Simulation summary

SCAN predicts that Mn3Se4 [P63/m] (no spin) (remark: doubtful: it includes the strain energy of another functional's geometry) has a total energy relative to the ferromagnetically initialized calculation of 1359 meV per Mn atom.
HSE06+D3(BJ) predicts that C₅H₅ClIAs [P2₁/m, No. 11] (external pressure of 3 GPa) has a computed bandgap of 2.96 eV.